Simulation summary

- LaFeGa2Al4 (P4/mmm): PBEsol total magnetic moment per atom 0.00 μ_B/atom
- NiAl2ZrN4 (Pmn2_1): r2SCAN total magnetic moment per atom 0.00 μ_B/atom
- AlSnAsO4 (P-1): r2SCAN+rVV10 total magnetic moment per atom 0.00 μ_B/atom
- W2Ge (Cmcm): r2SCAN total magnetic moment per atom 0.00 μ_B/atom
- Ni2·H2O (Pma2): r2SCAN+rVV10 (remark: the magnetic order is undecided) total magnetic moment per atom 0.30 μ_B/atom
- ScVCoB6 (P2/m): r2SCAN total magnetic moment per atom 0.00 μ_B/atom
- Li3CaCuTe3 (P2_1/m): r2SCAN+rVV10 total magnetic moment per atom 0.00 μ_B/atom
- NbCO4 (C2/m): r2SCAN+rVV10 total magnetic moment per atom 0.00 μ_B/atom
- Rb2PtCr2Te4 (Fmmm): r2SCAN+rVV10 total magnetic moment per atom 0.00 μ_B/atom
- AgBSe2 (I-42d): r2SCAN total magnetic moment per atom 0.00 μ_B/atom
- KCrVOS2 (Imma): r2SCAN total magnetic moment per atom 0.00 μ_B/atom
- YCu3Ge2 (P6/mmm): r2SCAN total magnetic moment per atom 0.00 μ_B/atom